According to r²SCAN, monoclinic Ac(CN2)Br (P21/m, monoclinic) has an electron DOS effective mass of 2.7 m_e, a N_C (300 K) of 1.1e+20 cm⁻³, an energy separation between the two lowest conduction bands of 0.54 eV, a hole effective mass of 1.9 m_e, a hole density-of-states effective mass of 2.9 m_e and an effective density of states in the valence band at 300 K of 1.2e+20 cm⁻³.